compound; symmetry; system; observed; functional; remark; result
CrPd2Rh; P4/mmm, #123; -; -; PET-OMat-S (machine-learned potential); -; lowest optical phonon at the zone centre (negative if imaginary) 142.5 cm⁻¹
PtPbH6; R-3m; -; -; vdW-DF-cx; -; hole mass (harmonic mean over directions) 1.097 m_e
LuHBrI; P3m1, #156; -; -; r2SCAN+D3(BJ); -; formation energy -1.64 eV per atom
Ta2MoO8; Cmm2; at 10 GPa; -; r2SCAN; -; volume 13.3 Å³ per atom
InMnVBr6; P312; -; -; r2SCAN; -; net magnetic moment 0.78 μB per atom
NbPt3; Pm-3m, #221; -; -; HSE06; -; "elastic constant C44 63.11 GPa; Poisson's ratio (Hill average) 0.390; longitudinal speed of sound in a polycrystal 4.477 km/s; transverse speed of sound in a polycrystal 1.900 km/s; elastic Debye temperature 256.4 K"
Ba2PtNiO6; Fm-3m, #225; -; -; r2SCAN; -; "elastic constant C44 84.22 GPa; largest spin moment on one atom 1.730 μB; Poisson's ratio (Hill average) 0.292; longitudinal speed of sound in a polycrystal 5.396 km/s; transverse speed of sound in a polycrystal 2.922 km/s; elastic Debye temperature 412.7 K"
Cr6RuPd; Pm-3, #200; -; -; OFR2; doubtful: it includes the strain energy of another functional's geometry; formation energy 0.20 eV per atom
Yb2Sc2O; P4/mmm, #123; under 8 GPa pressure; -; PBEsol; -; "lattice constant a 4.660 Å; lattice constant c 4.212 Å; density 8.205 g/cm³; mean distance to the nearest neighbour 2.403 Å; mean distance from the Yb site to its 2 nearest neighbours 2.330 Å"
Mg6CdAl; P4/mmm, #123; -; -; PBEsol; -; volume 21.0 Å³ per atom
HfTiAu2; C2/m, #12; ε = +3.6% along [100], all other strain components zero; -; r2SCAN; -; net magnetic moment 0.42 μB per atom
TaNb3N4; P21/m, #11; under 3 GPa pressure; -; MACE-MPA-0 (machine-learned potential); -; volume 11.0 Å³ per atom
BePb2SnTe4; P2/m, #10; -; -; r2SCAN; -; "density 7.211 g/cm³; mean distance to the nearest neighbour 2.948 Å; lattice constant a 7.519 Å; lattice constant b 4.420 Å; lattice constant c 7.693 Å; β of the conventional cell 108.6 °"
SiF4; I-43m, #217; under 2 GPa pressure; -; HSE06+D3(BJ); -; calculated band gap 10.33 eV
SiCl4; I-43m, #217; under 2 GPa pressure; -; GW (G0W0@HSE06); -; calculated smallest direct gap 9.734 eV
LiAgIn2Sn2Se8; Imm2, #44; -; -; PET-OMAD-S (machine-learned potential); -; bulk modulus 51 GPa
Ba2IrN6; Fm-3m; -; -; SCAN; -; density of states within about 0.2 eV of the Fermi level 1.214 states/eV per atom
Cd2ZnC10N4O8H14Cl4; P-1, #2; -; -; PBEsol; -; bulk modulus 20 GPa
CsCl-type PbSe; -; under 2 GPa pressure; -; MS-B86bl; doubtful; density of states within about 0.2 eV of the Fermi level 0.434 states/eV per atom
LuSF; R-3m, #166; +2.25% shear deformation between [0001] and [11-20]; -; r2SCAN; -; "lowest optical phonon at the zone centre (negative if imaginary) 44.25 cm⁻¹; mean electronic relative permittivity 4.600; long-wavelength refractive index (mean over directions) 2.145"
Pr2Ru2Al2C; C2/m; -; -; HSE03; -; net magnetic moment 0.60 μB per atom
CoPtAl2; P21; -; -; LDA; -; net magnetic moment 0.00 μB per atom
ZrSi2; Cmcm, #63; -; Debye temperature 678 K; r2SCAN; -; elastic Debye temperature 581.3 K
Fe3Pt4In; Pmmm, #47; -; -; PBEsol; -; bulk modulus 211 GPa